Calculated properties

formula & symmetry & case & method & remark & result & observed \\
\hline
KLaIrO$_4$ & I4mm, #107 & - & GGA-PBEsol & - & near-Fermi-level density of states (DOS, window half-width ≈ 0.2 eV) 0.541 states/eV per atom & - \\
LaZn & Pm$\bar{3}$m, #221 & - & GGA-PBEsol & - & near-Fermi-level density of states (DOS, window half-width ≈ 0.2 eV) 1.000 states/eV per atom; mean carrier speed at the Fermi energy 4.421 10⁵ m/s; G$_{Hill}$ 27.27 GPa; aggregate Young's modulus Y (VRH) 69.89 GPa; elastic stiffness c11 73.98 GPa; elastic stiffness c12 42.97 GPa & - \\
Rh & - & - & GGA-PBE & - & near-Fermi-level density of states (DOS, window half-width ≈ 0.2 eV) 1.400 states/eV per atom; mean carrier speed at the Fermi energy 5.797 10⁵ m/s; G$_{Hill}$ 151.1 GPa; aggregate Young's modulus Y (VRH) 378.2 GPa; elastic stiffness c11 406.6 GPa; elastic stiffness c12 177.3 GPa & shear modulus 147 GPa (fcc, 298 K, annealed), Young's modulus 386 GPa (fcc), C11 413 GPa (fcc, 300 K), C12 194 GPa (single crystal) \\
Ta$_2$Nb$_2$AsP$_3$ & C2, #5 & +2% axial strain in the [100] direction & LAK & doubtful & near-Fermi-level density of states (DOS, window half-width ≈ 0.2 eV) 0.086 states/eV per atom & - \\
Mg$_2$ZnPd & Fm$\bar{3}$m, #225 & - & GGA-PBE & - & near-Fermi-level density of states (DOS, window half-width ≈ 0.2 eV) 0.306 states/eV per atom; mean carrier speed at the Fermi energy 11.12 10⁵ m/s & - \\
Cr$_3$C$_2$N & P$\bar{6}$2m, #189 & +1.6% biaxial strain parallel to (0001), zero out-of-plane strain & AM05 & doubtful & near-Fermi-level density of states (DOS, window half-width ≈ 0.2 eV) 0.400 states/eV per atom; E$_{strained}$ − E$_{unstrained}$ 10.57 meV per atom; ⟨σ$_∥$⟩ (tension positive) 13.11 GPa & - \\
CoFe & Cmmm, #65 & - & LDA & - & near-Fermi-level density of states (DOS, window half-width ≈ 0.2 eV) 0.860 states/eV per atom; mean carrier speed at the Fermi energy 3.770 10⁵ m/s; spin polarization near E$_F$ -65.48 %; maximum atom-resolved spin moment 2.702 μB & CoFe (Pm-3m): ordered moment 2.8 μB (for Fe, ordered alloy, approximate, neutron diffraction and magnetization) \\
SiPdGe & P4/nmm, #129 & - & GGA-PBEsol & - & near-Fermi-level density of states (DOS, window half-width ≈ 0.2 eV) 0.470 states/eV per atom & - \\